Calculated properties

monoclinic HfO₂(1̄11), initially bare, with O replaced by 2 Cl at 3.1 per nm², recoil ejection of Hf from the surface, Hf pushed directly away from the surface along its normal, 5 Hf-O and 1 Hf-Cl bonds holding it, 2.63 Å beneath the uppermost atom, 1.31 nm² cell at 0 K
functional: r2SCAN molecular dynamics
remark: not checked against measurements
estimated outward translational kinetic energy of emitted HfO₂ far from the surface, given a recoil of 23.8 eV: 0.93 eV
estimated outward translational kinetic energy of emitted HfO₂ far from the surface, given a recoil of 33.51 eV: 10.41 eV